compound & symmetry & case & theory & remark & result \\
\hline
silicon (Si) & - & substitutional Ga atom adjacent to a substitutional Zn atom, charge 0, spin 1/2, about Cs symmetry, nucleus: Si with 4 Si at 2.35 to 2.36 Å, 2.35 Å from the atom with the most spin, mean of 2 alike & PBEsol on HSE06 geometries & probably depends on the cell's size & local spin population from Voronoi analysis 0.023 electrons \\
4H-silicon carbide & - & substitutional F impurity at the C site adjacent to a Si vacancy defect, 4H polytype, charge 0, spin 1/2, on the hexagonal site of C and the quasi-cubic site of Si, about C1 symmetry, nucleus: Si with 4 C at 1.83 to 1.90 Å, 1.83 Å from the atom with the most spin, the highest in isotropic coupling's size of 3 such & DD-PBE0 on HSE06 geometries & - & local spin population from Voronoi analysis 0.008 electrons \\
aluminum nitride (AlN) & - & C interstitial, charge +1, spin 1/2, about Cs symmetry, nucleus: Al with 4 N at 1.86 to 1.90 Å, 4.46 Å from the atom with the most spin, mean of 2 alike & r2SCAN on HSE06 geometries & - & local spin population from Voronoi analysis 0.003 electrons \\
beta-silicon nitride & P6$_3$/m & substitutional Ge impurity at the Si site adjacent to a N vacancy defect, charge 0, spin 1/2, on the N site with 3 Si at a mean 1.73 Å, about Cs symmetry, nucleus: Si with 3 N at 1.71 to 1.73 Å, 3.25 Å from the atom with the most spin & r2SCAN on HSE06 geometries & - & local spin population from Voronoi analysis 0.236 electrons \\
zinc-blende SiGe & F-43m & P on Si's site next to interstitial H, an ordered alloy, charge +1, spin 1/2, about C3v symmetry, nucleus: Ge with 4 Si at 2.39 to 2.40 Å, 3.62 Å from the atom with the most spin, mean of 3 alike & DFT-HSE06 & this charge is never the stable one & local spin population from Voronoi analysis 0.022 electrons; s-projected spin magnetization within the atom's PAW sphere 0.003 electrons; p-orbital spin population in the atom's PAW sphere 0.007 electrons; d-orbital spin population in the atom's PAW sphere 0.002 electrons \\
monoclinic zirconium dioxide & - & substitutional La impurity at the Zr site, charge +2, spin 3/2, about C1 symmetry, nucleus: La with 7 O at 2.35 to 2.42 Å, part of the defect, 4.33 Å from the atom with the most spin & DD-PBE0 on HSE06 geometries & a lower, rearranged state exists & local spin population from Voronoi analysis 0.039 electrons \\
zinc oxide (ZnO) & - & substitutional N impurity at the O site adjacent to a Zn interstitial, charge +2, spin 1/2, about C1 symmetry, nucleus: Zn with 3 O at 1.85 to 2.20 Å, 1 N at 1.97 Å and 2 Zn at 2.48 to 2.67 Å, 1.97 Å from the atom with the most spin & DD-PBE0 on HSE06 geometries & - & local spin population from Voronoi analysis 0.008 electrons \\
zinc-blende InP & F-43m & interstitial P, charge +2, spin 1/2, about C3v symmetry, nucleus: In with 5 P at 2.50 to 2.91 Å, 2.91 Å from the atom with the most spin, mean of 3 alike & PBEsol on HSE06 geometries & this charge is never the stable one & local spin population from Voronoi analysis 0.011 electrons \\
sinoite (disilicon dinitride oxide) & - & substitutional Cu impurity at the Si site, charge +1, spin 2, about C1 symmetry, nucleus: Si with 1 O at 1.61 Å and 3 N at 1.70 to 1.76 Å, 3.0 Å from the atom with the most spin & DFT-HSE06 & - & local spin population from Voronoi analysis 0.000 electrons; s-projected spin magnetization within the atom's PAW sphere -0.004 electrons; p-orbital spin population in the atom's PAW sphere -0.008 electrons; d-orbital spin population in the atom's PAW sphere 0.005 electrons \\
monoclinic HfO2 & P21/c & C on O's site next to a vacancy of O, charge +1, spin 1/2, on the O site with 4 Hf at a mean 2.20 Å and the O site with 3 Hf at a mean 2.08 Å, about C1 symmetry, nucleus: Hf with 5 O at 2.04 to 2.17 Å and 1 C at 2.16 Å, 2.16 Å from the atom with the most spin & DD-PBE0 on HSE06 geometries & this charge is never the stable one & local spin population from Voronoi analysis 0.023 electrons \\
wurtzite GaN & P63mc & interstitial Co, charge +1, spin 1, about C3v symmetry, nucleus: Co with 6 N at 2.13 to 2.41 Å and 6 Ga at 2.26 to 2.56 Å, part of the defect and with the most spin & r2SCAN on HSE06 geometries & - & local spin population from Voronoi analysis 1.772 electrons \\
quartz (silica) & P3$_2$21 & substitutional Zr impurity at the Si site adjacent to the H interstitial, charge 0, spin 1/2, about C1 symmetry, nucleus: Si with 4 O at 1.61 to 1.67 Å, 3.14 Å from the atom with the most spin & DD-PBE0 on HSE06 geometries & this charge is never the stable one & local spin population from Voronoi analysis 0.071 electrons \\
cassiterite (tin dioxide) & - & Sn vacancy defect adjacent to the H interstitial, charge -2, spin 1/2, about C1 symmetry, nucleus: Sn with 6 O at 1.94 to 2.13 Å, 2.1 Å from the atom with the most spin & PBEsol on HSE06 geometries & - & local spin population from Voronoi analysis -0.006 electrons \\
HZO (HfZrO$_4$) & Pc & substitutional Cu impurity at the Hf site, polar orthorhombic phase, Hf and Zr in alternate (001) planes, charge -1, spin 1, about C1 symmetry, nucleus: Cu with 5 O at 1.93 to 2.09 Å, part of the defect and with the most spin & PBEsol on HSE06 geometries & - & local spin population from Voronoi analysis 0.872 electrons \\
gallium phosphide (GaP) & - & substitutional O impurity at the P site, charge 0, spin 1/2, about C3v symmetry, nucleus: P with 4 Ga at 2.36 Å, 5.95 Å from the atom with the most spin, mean of 3 alike & r2SCAN on HSE06 geometries & - & local spin population from Voronoi analysis 0.018 electrons \\